DFT results

wurtzite aluminum nitride, B_{Al}-Zr_{Al} complex, charge -1, spin 1, about Cs symmetry, nucleus: Al with 4 N at 1.83 to 1.92 Å, 3.45 Å from the atom with the most spin, mean of 2 alike | HSE06 (remark: sensitive to the k-mesh; the isotropic part lacks core polarization) | ²⁷Al isotropic hyperfine coupling constant 10.7 MHz | ²⁷Al anisotropic hyperfine constant b (A∥ = a + 2b) 0.62 MHz
θ-Al2O3 [C2/m], N on O's site next to a vacancy of Al, charge +3, spin 1/2, on the Al site with 4 O at a mean 1.77 Å and the O site with 3 Al at a mean 1.83 Å, about Cs symmetry, nucleus: Al with 4 O at 1.74 to 1.89 Å, 2.86 Å from the atom with the most spin, mean of 2 alike | r2SCAN on HSE06 geometries (remark: the isotropic part lacks core polarization) | ²⁷Al isotropic hyperfine coupling constant -2.31 MHz | ²⁷Al anisotropic hyperfine constant b (A∥ = a + 2b) 0.81 MHz